Calculated properties

According to LAK, NTiV (Cmmm) has a near-Fermi-level density of states (DOS, window half-width ≈ 0.4 eV) of 0.690 states/eV per atom.

At the HSE level, AgCu8In3 (P3m1) shows a near-Fermi-level density of states (DOS, window half-width ≈ 0.4 eV) of 0.243 states/eV per atom.

According to r²SCAN, neutral antisite Cd on the Te sublattice (Cd_Te) (next to 2 Cd and 4 Mg) in ordered Mg0.5Cd0.5Te (C2/m) (48-atom cell) has a near-Fermi-level density of states (DOS, window half-width ≈ 0.4 eV) of 0.102 states/eV per atom.

According to N12, Ru6TaTi (P4/mmm) has a near-Fermi-level density of states (DOS, window half-width ≈ 0.4 eV) of 1.198 states/eV per atom.

At the r²SCAN level, Ag3Pt (Pm-3m) shows a near-Fermi-level density of states (DOS, window half-width ≈ 0.4 eV) of 0.291 states/eV per atom.

At the v2-sregTM level, a substitutional Ga impurity at the B site (Ga_B) (9-fold site) in B4Ta3 (Immm) (1 in 20) shows a near-Fermi-level density of states (DOS, window half-width ≈ 0.4 eV) of 0.282 states/eV per atom.

According to r²SCAN, a substitutional Al impurity at the Fe site (Al_Fe) (next to 8 Fe) in triiron silicide (Fe3Si) (Fm-3m) (1 in 24) has a near-Fermi-level density of states (DOS, window half-width ≈ 0.4 eV) of 0.793 states/eV per atom, a spin polarization P close to the Fermi level of -45.54 %, a total spin magnetic moment of the cell of 49.37 μB and a highest spin magnetic moment among all atomic sites of 2.689 μB.

At the GGA-PBEsol level, a substitutional Mn impurity at the Ni site (Mn_Ni) (next to 4 Fe and 8 Ni) in Fe3Ni7Pt2 (P4/mmm) (1 in 28) shows a near-Fermi-level density of states (DOS, window half-width ≈ 0.4 eV) of 0.932 states/eV per atom, a spin polarization P close to the Fermi level of -51.24 %, a total spin magnetic moment of the cell of 59.73 μB and a highest spin magnetic moment among all atomic sites of 3.064 μB.

According to r²SCAN+D3(BJ), Ca2InGa3Al4 (P-4m2) has a near-Fermi-level density of states (DOS, window half-width ≈ 0.4 eV) of 0.246 states/eV per atom.

According to MGGAC, caesium hexachloroosmate(IV) (Cs2OsCl6) (Fm-3m) has a near-Fermi-level density of states (DOS, window half-width ≈ 0.4 eV) of 0.448 states/eV per atom, a spin polarization P close to the Fermi level of -100 % and a highest spin magnetic moment among all atomic sites of 1.536 μB.

At the OFR2 level, CuGa2Ir2MnTi2 (P-4m2) shows a near-Fermi-level density of states (DOS, window half-width ≈ 0.4 eV) of 0.368 states/eV per atom.

At the HISS level, a neutral Pt vacancy defect (Vac_Pt) in HfPtTe4 (P-3m1) (24-atom cell) shows a near-Fermi-level density of states (DOS, window half-width ≈ 0.4 eV) of 0.167 states/eV per atom.

According to r²SCAN, Sr4Au6AlGa (Fmm2) has a near-Fermi-level density of states (DOS, window half-width ≈ 0.4 eV) of 0.507 states/eV per atom.

At the r²SCAN+D3(BJ) level, neutral antisite Zn on the Cu sublattice (Zn_Cu) (next to 10 Cu and 2 Zn) in Cu7Zn (Fm-3m) (32-atom cell) shows a near-Fermi-level density of states (DOS, window half-width ≈ 0.4 eV) of 0.268 states/eV per atom.

At the HSE level, Mn3Al2Si3 (P-1) shows a near-Fermi-level density of states (DOS, window half-width ≈ 0.4 eV) of 0.322 states/eV per atom, a spin polarization P close to the Fermi level of -18.77 % and a highest spin magnetic moment among all atomic sites of 3.353 μB.

At the PBEsol+SOC level, a substitutional Ca impurity at the Nb site (Ca_Nb) in AlCNb2 MAX phase (P63/mmc) (25% Ca) shows a near-Fermi-level density of states (DOS, window half-width ≈ 0.4 eV) of 0.550 states/eV per atom.

At the GGA-PBEsol level, Ge2La2Sn (P4/mbm) shows a near-Fermi-level density of states (DOS, window half-width ≈ 0.4 eV) of 0.457 states/eV per atom.

At the MGGAC level, Cu3Sn (P63/mmc) shows a near-Fermi-level density of states (DOS, window half-width ≈ 0.4 eV) of 0.277 states/eV per atom.

At the optPBE-vdW level, Co3MoSi5 (I-4m2) shows a near-Fermi-level density of states (DOS, window half-width ≈ 0.4 eV) of 0.304 states/eV per atom.

According to HSE, NbW3SSe7 (Pm) has a near-Fermi-level density of states (DOS, window half-width ≈ 0.4 eV) of 0.273 states/eV per atom.

According to DFT-LDA, Bi substituting for Al (6-fold site) in δ-Al3Ni2 (P-3m1) (1 in 18) has a near-Fermi-level density of states (DOS, window half-width ≈ 0.4 eV) of 0.274 states/eV per atom.

At the r²SCAN level, a substitutional Cu impurity at the Pt site (Cu_Pt) in Pd3Pt (P-6m2) (1 in 9) shows a near-Fermi-level density of states (DOS, window half-width ≈ 0.4 eV) of 1.626 states/eV per atom.

According to optB88-vdW, AgRh4Sb3Sr2 (P-4m2) has a near-Fermi-level density of states (DOS, window half-width ≈ 0.4 eV) of 0.662 states/eV per atom.

According to TM, a substitutional Pb impurity at the In site (Pb_In) (12-fold site) in BaIn6Pt4 (P-6m2) (1 in 18) has a near-Fermi-level density of states (DOS, window half-width ≈ 0.4 eV) of 0.365 states/eV per atom.